NbSb (P63/mmc) by DFT-r2SCAN => magnetization M 0.00 Bohr magnetons per atom
K2TcO4 (No. 139) by DFT-HSE06 => magnetization M 0.00 Bohr magnetons per atom
AgCuF6 (No. 148) by DFT-PBE => magnetization M 0.00 Bohr magnetons per atom
Mg3GaN3 (No. 10) by DFT-r2SCAN => magnetization M 0.00 Bohr magnetons per atom